{"formula": "ZnCl on Zn/Ru(0001) at an Zn precoverage of 15.7 atoms/nm²", "case": "lateral cell area: 1.02 nm²", "xc": "r2SCAN+rVV10//rev-vdW-DF2", "remark": "the same calculation in rev-vdW-DF2 missed its lab check on clean surfaces; an adsorbed state may be short-lived", "ΔΔE_ads vs. clean surface (positive = weaker binding) [eV]": 0.78}
{"formula": "Co(iPr-amd)2 adsorbed on Co/Si-terminated CoSi(100) precovered with 5.1 Cl per nm²", "case": "1.56 nm² cell, iPr-amd: N,N'-diisopropylacetamidinate", "xc": "RPBE//rev-vdW-DF2", "remark": "the same calculation in rev-vdW-DF2 missed its lab check on clean surfaces; includes a transfer of charge that depends on the cell, and is probably overstated; close to its periodic image, so may depend on the cell's size; may be bound too weakly, as this method favours another spin; it binds differently on the clean surface", "ΔΔE_ads vs. clean surface (positive = weaker binding) [eV]": 0.32}
{"formula": "MoO2(acac)2 adsorbed on Mo(321) precovered with 9.0 NH per nm²", "case": "1.67 nm² cell, acac: acetylacetonate", "xc": "RPBE//rev-vdW-DF2", "remark": "the same calculation in rev-vdW-DF2 missed its lab check on clean surfaces; the layer rearranges into a higher form than its reference, and a lower one may exist; an adsorbed state may be short-lived; the search may have missed a lower arrangement of the layer; it binds differently on the clean surface", "ΔΔE_ads vs. clean surface (positive = weaker binding) [eV]": 2.84}
{"formula": "Rh(EtCp)(cod) adsorbed on Rh(211) precovered with 1.1 (EtCp) per nm²", "case": "1.78 nm² cell, cod: 1,5-cyclooctadiene", "xc": "RPBE//rev-vdW-DF2", "remark": "the same calculation in rev-vdW-DF2 missed its lab check on clean surfaces; an adsorbate's ring lies on the surface, and has nearly left its metal; an adsorbed state may be short-lived", "ΔΔE_ads vs. clean surface (positive = weaker binding) [eV]": 0.18}
{"formula": "Ir(cod)Cp adsorbed on Ir(111) precovered with 1.2 (Cp) per nm²", "case": "1.61 nm² cell, cod: 1,5-cyclooctadiene", "xc": "RPBE//rev-vdW-DF2", "remark": "the same calculation in rev-vdW-DF2 missed its lab check on clean surfaces; it binds differently on the clean surface", "ΔΔE_ads vs. clean surface (positive = weaker binding) [eV]": 0.09}